First-principles data

C8H5ClIN3 [Pna21] / r2SCAN+rVV10 / mean Bader charge (C): 0.16 e / mean Bader charge (H): 0.10 e / mean Bader charge (N): -0.60 e / mean Bader charge (I): 0.26 e / mean Bader charge (Cl): -0.26 e
gadolinium bismuth oxide Gd3BiO7 [P-1] / r²SCAN / mean Bader charge (Gd): 2.18 e / mean Bader charge (Bi): 2.60 e / mean Bader charge (O): -1.30 e
DyZn5 intermetallic [P6/mmm] / r²SCAN / mean Bader charge (Dy): 1.53 e / mean Bader charge (Zn): -0.31 e
copper gold aluminum sulfide CuAuAl2S4 [I-42m] / r²SCAN / mean Bader charge (Cu): 0.54 e / mean Bader charge (Au): 0.16 e / mean Bader charge (Al): 2.33 e / mean Bader charge (S): -1.34 e
barium platinum arsenide BaPtAs2 [Cmcm] / r²SCAN / mean Bader charge (Ba): 1.32 e / mean Bader charge (Pt): -0.65 e / mean Bader charge (As): -0.34 e
thallium cobalt chromium fluoride TlCoCrF6 [Cm] / r2SCAN+U / mean Bader charge (Tl): 0.91 e / mean Bader charge (Co): 1.57 e / mean Bader charge (Cr): 2.07 e / mean Bader charge (F): -0.76 e
lithium cerium germanide Li2Ce2Ge3 [Cmcm] / r²SCAN / mean Bader charge (Li): 0.84 e / mean Bader charge (Ce): 1.38 e / mean Bader charge (Ge): -1.48 e
La2PtZn2 intermetallic [C2/m] / r²SCAN / mean Bader charge (La): 1.38 e / mean Bader charge (Pt): -1.60 e / mean Bader charge (Zn): -0.58 e
Ba12PtAu6 [R-3] / r²SCAN / mean Bader charge (Ba): 1.05 e / mean Bader charge (Pt): -1.92 e / mean Bader charge (Au): -1.78 e
rubidium sodium copper fluoride RbNaCuF6 [Ima2] / r²SCAN / mean Bader charge (Rb): 0.93 e / mean Bader charge (Na): 0.91 e / mean Bader charge (Cu): 1.81 e / mean Bader charge (F): -0.61 e
SrPd2Ag [R-3m] / r²SCAN / mean Bader charge (Sr): 1.37 e / mean Bader charge (Pd): -0.58 e / mean Bader charge (Ag): -0.21 e
TaFe5Al4 intermetallic [P4/mmm] / r²SCAN / mean Bader charge (Ta): 0.92 e / mean Bader charge (Fe): -1.38 e / mean Bader charge (Al): 1.50 e